According to r2SCAN-D4//ωB97X-D3(BJ), the reactant complex of the gas-phase ligand exchange SiH3N(CH3)2 + AlI3 → SiH3I + Al(N(CH3)2)I2 (2S+1 = 1) (remark: not checked against measurements) has a relative enthalpy at 298 K (vs. separated reactants) of -132.8 kJ/mol.
At the PW6B95-D3(BJ)//ωB97X-D3(BJ) level, the reactant-side complex (CH3C(O)OH + Si(O)(OSiH3)3 → CH2C(O)OH + Si(OH)(OSiH3)3, gas phase) (doublet; second reactant: a molecular model of a non-bridging oxygen, which is an Si-O radical; surface modeled: silica) (remark: not checked against measurements) shows a relative enthalpy at 298 K (vs. separated reactants) of -58.5 kJ/mol.
According to PW6B95-D3(BJ)//ωB97X-D3(BJ), the reactant complex of the gas-phase oxidative addition Ru(dmbd)(CO)2 + CH3CH2I → Ru(C2H5)(dmbd)I(CO)2 (singlet; dmbd: 2,3-dimethylbutadiene) (remark: not checked against measurements) has a relative enthalpy at 298 K (vs. separated reactants) of -86.1 kJ/mol.
According to PW6B95-D3(BJ)//ωB97X-D3(BJ), an intermediate complex in the gas-phase insertion reaction of HfCl4 with SiF2 forming Hf(SiClF2)Cl3 (singlet, both breaking and forming bonds present) (remark: not checked against measurements) has a relative enthalpy at 298 K (vs. separated reactants) of -52.8 kJ/mol.
At the PW6B95-D3(BJ)//ωB97X-D3(BJ) level, the reactant complex of the gas-phase oxidative addition Ir(acac)(CO) + H2O → IrH(acac)(OH)(CO) (singlet; acac: acetylacetonate) (remark: not checked against measurements) shows a relative enthalpy at 298 K (vs. separated reactants) of -119.2 kJ/mol.
According to r2SCAN-D4//ωB97X-D3(BJ), the reactant complex of the gas-phase reaction MoO2Br2 + SiF(OSiH3)3 → MoO2BrF + SiBr(OSiH3)3 (singlet; second reactant: a molecular model of a fluoride; surface modeled: silica) (remark: not checked against measurements) has a relative enthalpy at 298 K (vs. separated reactants) of -30.3 kJ/mol.
According to PW6B95-D3(BJ)//ωB97X-D3(BJ), an intermediate in the gas-phase ligand metathesis NbF5 + AlH3 → NbHF4 + AlH2F (singlet, both breaking and forming bonds present) (remark: not checked against measurements) has a relative enthalpy at 298 K (vs. separated reactants) of -125.3 kJ/mol.
According to ωB97M-V//ωB97X-D3(BJ), the reactant complex of the gas-phase reaction Al(CH3CH(CH3)O)(CH3)2 + Si(O)(OSiH3)3 → Al(CH3CH(CH3)O)(CH2)(CH3) + Si(OH)(OSiH3)3 (doublet; second reactant: a molecular model of a non-bridging oxygen, which is an Si-O radical; surface modeled: silica) (remark: not checked against measurements) has a relative enthalpy at 298 K (vs. separated reactants) of -280.1 kJ/mol.
At the r2SCAN-D4//ωB97X-D3(BJ) level, an intermediate in the gas-phase ligand metathesis BBr3 + AlCl3 → BBr2Cl + AlBrCl2 (singlet, both breaking and forming bonds present) (remark: not checked against measurements) shows a relative enthalpy at 298 K (vs. separated reactants) of -30.1 kJ/mol.
According to ωB97M-V//ωB97X-D3(BJ), the product complex of the gas-phase protolysis Ni(CH2CHCH2)Cp + HCl → Ni(CH2CHCH2)Cl + CpH (2S+1 = 1) (remark: not checked against measurements) has a relative enthalpy at 298 K (vs. separated reactants) of -39.3 kJ/mol.
At the r2SCAN-D4//ωB97X-D3(BJ) level, the encounter complex in the gas-phase protolytic reaction of TaF5 with CH3OH yielding Ta(CH3O)F4 and HF (2S+1 = 1) (remark: not checked against measurements) shows a relative enthalpy at 298 K (vs. separated reactants) of -104.2 kJ/mol.
According to ωB97M-V//ωB97X-D3(BJ), the product complex of the gas-phase abstraction WH2Cp2 + Cl → WHCp2 + HCl (spin doublet) (remark: not checked against measurements; strong spin-orbit coupling is left out) has a relative enthalpy at 298 K (vs. separated reactants) of -161.8 kJ/mol.